Relaxed structures from a DFT study of CH3CH(CH2)NH2 adsorbed on Al-terminated NiAl(100)

They can include metastable forms and reference structures, such as a clean host or a free molecule. Learned potentials proposed many of the starting structures, and made any amorphous part.

A slab (Al48C3H8NNi36), relaxed in rev-vdW-DF2 with the first 48 atoms held:
96
Lattice="10.3862 0 0 -3.9947 9.5872 0 0 0 27.5" pbc="T T F"
Al 1.997 0.4 6
Al 5.992 1.198 6
Al -0.399 1.997 6
Al 3.595 2.796 6
Al 7.59 3.595 6
Al 1.198 4.394 6
Al 5.193 5.193 6
Al -1.198 5.992 6
Al 2.796 6.791 6
Al 6.791 7.59 6
Al 0.399 8.389 6
Al 4.394 9.188 6
Ni 0 0 7.44
Ni 3.995 0.799 7.44
Ni 7.989 1.598 7.44
Ni 1.598 2.397 7.44
Ni 5.593 3.196 7.44
Ni -0.799 3.995 7.44
Ni 3.196 4.794 7.44
Ni 7.19 5.593 7.44
Ni 0.799 6.392 7.44
Ni 4.794 7.19 7.44
Ni -1.598 7.989 7.44
Ni 2.397 8.788 7.44
Al 1.997 0.4 8.881
Al 5.992 1.198 8.881
Al -0.399 1.997 8.881
Al 3.595 2.796 8.881
Al 7.59 3.595 8.881
Al 1.198 4.394 8.881
Al 5.193 5.193 8.881
Al -1.198 5.992 8.881
Al 2.796 6.791 8.881
Al 6.791 7.59 8.881
Al 0.399 8.389 8.881
Al 4.394 9.188 8.881
Ni 0 0 10.321
Ni 3.995 0.799 10.321
Ni 7.989 1.598 10.321
Ni 1.598 2.397 10.321
Ni 5.593 3.196 10.321
Ni -0.799 3.995 10.321
Ni 3.196 4.794 10.321
Ni 7.19 5.593 10.321
Ni 0.799 6.392 10.321
Ni 4.794 7.19 10.321
Ni -1.598 7.989 10.321
Ni 2.397 8.788 10.321
Al 2.034 0.407 11.761
Al 5.995 1.205 11.785
Al -0.415 1.985 11.78
Al 3.6 2.804 11.778
Al 7.58 3.588 11.768
Al 1.171 4.386 11.763
Al 5.184 5.183 11.78
Al -1.207 5.973 11.765
Al 2.794 6.826 11.77
Al 6.796 7.561 11.761
Al 0.42 8.407 11.769
Al 4.398 9.2 11.779
Ni 1.579 2.39 13.214
Ni 3.113 4.846 13.214
Ni 0.787 6.392 13.187
Ni 4.802 7.2 13.232
Ni -1.578 7.978 13.178
Ni -3.899 9.529 13.197
Ni 4.055 0.825 13.305
Ni 7.939 1.625 13.306
Ni 5.609 3.17 13.315
Ni -0.852 3.963 13.288
Ni 7.186 5.548 13.276
Ni 2.415 8.867 13.329
Al 2.048 0.391 14.612
Al -0.372 1.922 14.602
Al 3.543 2.856 14.582
Al 1.145 4.392 14.623
Al 5.122 5.203 14.587
Al -1.179 6.02 14.613
Al 2.775 6.833 14.612
Al 6.827 7.549 14.628
Al 0.385 8.356 14.599
Al 4.487 9.199 14.587
Al 7.576 3.605 14.67
Al 5.981 1.205 14.805
N 7.546 3.47 16.692
C 6.13 1.428 16.82
H 8.383 2.924 16.956
H 5.488 3.478 17.028
H 7.697 4.415 17.076
H 6.952 0.78 17.181
H 5.206 1.031 17.275
C 6.337 2.843 17.346
C 6.477 2.93 18.864
H 7.337 2.336 19.212
H 6.608 3.971 19.203
H 5.573 2.529 19.343

A slab (Al48C3H8NNi36), relaxed in rev-vdW-DF2 with the first 48 atoms held:
96
Lattice="10.3862 0 0 -3.9947 9.5872 0 0 0 27.5" pbc="T T F"
Al 1.997 0.4 6
Al 5.992 1.198 6
Al -0.399 1.997 6
Al 3.595 2.796 6
Al 7.59 3.595 6
Al 1.198 4.394 6
Al 5.193 5.193 6
Al -1.198 5.992 6
Al 2.796 6.791 6
Al 6.791 7.59 6
Al 0.399 8.389 6
Al 4.394 9.188 6
Ni 0 0 7.44
Ni 3.995 0.799 7.44
Ni 7.989 1.598 7.44
Ni 1.598 2.397 7.44
Ni 5.593 3.196 7.44
Ni -0.799 3.995 7.44
Ni 3.196 4.794 7.44
Ni 7.19 5.593 7.44
Ni 0.799 6.392 7.44
Ni 4.794 7.19 7.44
Ni -1.598 7.989 7.44
Ni 2.397 8.788 7.44
Al 1.997 0.4 8.881
Al 5.992 1.198 8.881
Al -0.399 1.997 8.881
Al 3.595 2.796 8.881
Al 7.59 3.595 8.881
Al 1.198 4.394 8.881
Al 5.193 5.193 8.881
Al -1.198 5.992 8.881
Al 2.796 6.791 8.881
Al 6.791 7.59 8.881
Al 0.399 8.389 8.881
Al 4.394 9.188 8.881
Ni 0 0 10.321
Ni 3.995 0.799 10.321
Ni 7.989 1.598 10.321
Ni 1.598 2.397 10.321
Ni 5.593 3.196 10.321
Ni -0.799 3.995 10.321
Ni 3.196 4.794 10.321
Ni 7.19 5.593 10.321
Ni 0.799 6.392 10.321
Ni 4.794 7.19 10.321
Ni -1.598 7.989 10.321
Ni 2.397 8.788 10.321
Al 2.006 0.404 11.786
Al 5.991 1.184 11.776
Al -0.383 2.006 11.775
Al 3.598 2.78 11.77
Al 7.558 3.592 11.76
Al 1.198 4.369 11.776
Al 5.177 5.179 11.767
Al -1.212 6.034 11.757
Al 2.799 6.763 11.766
Al 6.794 7.619 11.771
Al 0.406 8.395 11.776
Al 4.424 9.198 11.775
Ni 8.012 1.619 13.224
Ni -0.889 4.067 13.177
Ni 7.166 5.615 13.181
Ni 0.796 6.357 13.19
Ni 4.789 7.177 13.189
Ni 2.476 8.726 13.249
Ni 0.079 0.062 13.335
Ni 3.973 0.791 13.322
Ni 1.657 2.358 13.309
Ni 5.554 3.189 13.282
Ni 3.187 4.712 13.294
Ni -1.615 8.055 13.311
Al 6.043 1.154 14.555
Al -0.417 2.103 14.582
Al 7.549 3.622 14.625
Al 1.111 4.393 14.602
Al 5.206 5.225 14.621
Al -1.228 6.031 14.609
Al 2.804 6.721 14.628
Al 6.755 7.571 14.605
Al 0.46 8.336 14.563
Al 4.451 9.191 14.613
Al 3.625 2.762 14.69
Al 2.032 0.393 14.822
N 3.396 2.792 16.714
C 2.004 0.68 16.84
H 2.619 3.467 16.818
H 4.799 0.36 16.99
H 0.999 1.097 17.036
H 4.214 3.257 17.134
H -1.983 9.278 17.33
C 3.054 1.552 17.535
C 4.335 0.808 17.882
H 5.077 1.47 18.358
H 2.636 1.948 18.479
H 0.109 9.58 18.583
